Calculated properties

Calculations on the potassium manganese chloride(100) surface in P4/mbm, tetragonal (slab thickness = 6.9 Å) with r²SCAN (remark: not the ground state) yield a surface energy σ of 0.2 J/m².
With SOGGA11, we obtain for a neutral vacancy on the Ti sublattice in Al1 Cu1 Ti1 in P-6m2, hexagonal (36-atom cell, chemical potentials of the pure elements) (remark: doubtful: it includes the strain energy of another functional's geometry) a ΔEf of 2.0 eV.
With PET-OMat-S (machine-learned potential), we obtain for Al4 Ni3 Pt1 in I4/mmm, tetragonal a modulus of rigidity (Hill average) of 57.65 GPa, an E_VRH of 154.8 GPa, an elastic stiffness c11 of 272.0 GPa, an elastic stiffness c12 of 66.28 GPa, an elastic stiffness c13 of 150.4 GPa and an elastic stiffness c33 of 194.8 GPa.
With PET-OMAD-S (machine-learned potential), we obtain for Ge1 Pb3 Si3 Sn1 in Cm, monoclinic a mean atomic volume of 29 A^3/atom.
With GFN1-xTB (tight binding), we obtain for GaAl3P3Sb in R3m a modulus of rigidity (Hill average) of 29.96 GPa, an E_VRH of 78.80 GPa, an elastic stiffness c11 of 117.1 GPa, an elastic stiffness c12 of 52.09 GPa, an elastic stiffness c13 of 44.78 GPa and an elastic stiffness c33 of 122.2 GPa.
With r2SCAN+SOC, we obtain for a neutral In antisite on the Al site (next to 6 In and 3 La) in Al1 In1 La1 in P31m, trigonal (27 atoms/cell) a DOS within ~0.4 eV of EF of 0.559 states/eV per atom.
With r²SCAN, we obtain for substitutional Y on the Au site in A15 Ta3Au (1/8 substitution) a substitution energy of 2.3 eV.
With GGA-PBEsol, we obtain for a (001) film of Co3 Ni2 Pt1 (t ≈ 10 Å, outermost Co atoms replaced with Cu) an average nearest-neighbor distance of 2.480 Å, a height difference Δz between the highest and lowest atoms of 8.917 Å and a separation between a replacement atom and the closest atom in the rest of the thin film of 2.539 Å.